{"formula": "F⁻ + ClF₂⁺ ion-pair channel of gas-phase ClF₃ under electron impact", "xc": "PBE0-D3(BJ)//ωB97X-D3(BJ)", "remark": "not checked against measurements", "thermodynamic energy threshold E_thr at 0 K [eV]": 9.57}
{"formula": "reaction Rh(EtCp)* → Rh(cyclo[C(CHCH3)CHCHCHCH])* + H* on Rh(111) precovered with 4.0 N per nm²", "case": "1.01 nm² surface supercell", "xc": "optB88-vdW//rev-vdW-DF2", "remark": "the same calculation in rev-vdW-DF2 missed its lab check on clean surfaces' barriers", "activation barrier relative to the adsorbed reactant [eV]": 1.13, "reverse activation energy relative to the separately adsorbed products [eV]": 0.69}
{"formula": "dried amorphous SiO2, with strained, exposed Si and 1.4 free OH per nm²", "case": "N atom (in C3H8N; bonded to 2 C, and to Si of the surface) of reacted Zr(NEtMe)4 (split into C9H24N3Zr (on O and Si) and C3H8N (on Si)), coverage 0.69 per nm²", "xc": "PBEsol ΔSCF on r2SCAN+rVV10 geometries", "remark": "not checked against measurements; one small patch, and a learned potential made the glass; the surface is metastable, as it has a lower form; other products may be lower", "N 1s CLS vs. N bonded to 2 C and Zr in gaseous tetrakis(ethylmethylamido)zirconium(IV) [eV]": 0.59}
{"formula": "product complex (PC) for the ligand exchange BCl₃(g) + AlH(CH₃)₂(g) → BHCl₂(g) + Al(CH₃)₂Cl(g)", "case": "spin singlet", "xc": "ωB97X-D3(BJ)", "Al-Cl internuclear distance for the bond formed in going from reactants to products [Å]": 2.31, "Mayer bond index of the Al-Cl bond that the reaction creates": 0.59}
{"formula": "Ru(0001), with a full layer of H in fcc hollows", "case": "N atom (in C10H31N5Ta, which has no bond to the surface; bonded to 2 C and Ta; N-C 1.44 to 1.45 Å, N-Ta 2.02 Å) of reacted Ta(NMe2)5 (turned into C10H31N5Ta (with H from the slab, with no bond to the surface)), coverage 0.99 per nm²", "xc": "r2SCAN+rVV10", "remark": "other products may be lower", "height z (z = 0 at the top heavy atom of the adsorbate-free surface) [Å]": 6.4}
{"formula": "wurtzite InN", "case": "point defect Al(In), charge state 0, defect concentration 1×10²⁰ cm⁻³, orientational average", "xc": "PBEsol (partly with r2SCAN force constants) + T-matrix and Boltzmann transport", "remark": "the same calculation in r2SCAN missed its lab check; the host's gap nearly or wholly closes in this functional", "kL (T = 200 K) [W/(m·K)]": 93.2, "kL (T = 400 K) [W/(m·K)]": 48.0, "kL (T = 600 K) [W/(m·K)]": 32.5}
{"formula": "gaseous CH2FCF3", "case": "name: 1,1,1,2-tetrafluoroethane", "xc": "ωB97M-V//ωB97X-D3(BJ)", "remark": "unsure, as CCSD(T) disagrees", "vertical ionization potential [eV]": 13.32}
{"formula": "gas-phase ligand exchange Cu(dmap)2 + Si2H6 → CuH(dmap) + CH3N(CH3)CH2CH(CH3)OSiH2SiH3", "case": "dmap: 1-dimethylamino-2-propoxide", "xc": "transition-state theory with Eckart tunneling on ωB97M-V//ωB97X-D3(BJ)", "remark": "not checked against measurements", "log10(k∞/cm³ molecule⁻¹ s⁻¹) at 100 °C": -17.9, "log10(k∞/cm³ molecule⁻¹ s⁻¹) at 200 °C": -17.3, "log10(k∞/cm³ molecule⁻¹ s⁻¹) at 300 °C": -16.9, "log10(k∞/cm³ molecule⁻¹ s⁻¹) at 400 °C": -16.6}
{"formula": "gaseous Ru(C5H5)(CO)2Cl", "case": "from the crystal with space group P21/c, 4 formula units per primitive cell", "xc": "rev-vdW-DF2", "dipole moment μ [D]": 6.04, "minimum harmonic wave number [1/cm]": 35, "average length of the Ru–Cl bonds [Å]": 2.387, "average length of the Ru–C bonds [Å]": 2.147}
{"formula": "a-InGaO (In:Ga = 3:1)", "case": "Ga atom (with a share of the trapped electrons; neighbours O at 1.85, 1.93 and 1.94 Å; nearest metal In at 2.71 Å; 1.51 Å from the defect) at an O vacancy (charge 0; the missing O was bonded to 1 In and 2 Ga; nearest metals Ga at 1.5 Å, In at 1.9 Å, Ga at 2.4 Å, Ga at 2.7 Å and Ga at 3.5 Å)", "xc": "r²SCAN", "remark": "such values missed their lab check; a learned potential made the glass", "⁷¹Ga NMR quadrupolar coupling parameter C_Q [MHz]": 18.4, "asymmetry parameter of the nuclear quadrupole interaction": 0.38}
{"formula": "cubic In₂O₃", "case": "point defect Hg(In), global-minimum configuration found for each charge state", "xc": "DD-r2SCAN", "remark": "not checked against measurements", "relaxation volume ΔV_rel of the -1 charge state, Fermi energy at the valence band edge [Å^3]": 6.8, "relaxation volume in charge state -1 with the Fermi level at the conduction band minimum [Å^3]": 1.1, "lower bound over defect orientations of the formation energy change per unit tensile biaxial strain in the (001) plane, charge -1, Fermi level at VBM [meV/%]": -85, "maximum dE_f/dε over defect orientations for biaxial tensile strain in the (001) plane, q = -1, EF at the VBM [meV/%]": -66, "rate of change of the formation energy with uniaxial-stress tensile strain along [110], q = -1, Fermi energy at the valence band edge, lowest value over orientations [meV/%]": -35, "maximum strain derivative of the defect formation energy over orientations, uniaxial tension along [110], charge state -1, Fermi level at the VBM [meV/%]": -11}
{"formula": "H_i in the interfacial region of GeO₂ on Ge(001)", "case": "d = 3.7 Å from interface 1 into a-GeO₂, bonding: 1 O (q = +1), 1 O (q = -1)", "xc": "TASK", "remark": "one site in one model; the H stays a proton, with its electrons on the stack's own atoms; the same calculation in HSE06 missed its lab check", "effective correlation energy U_eff at charge state 0 [eV]": 0.31}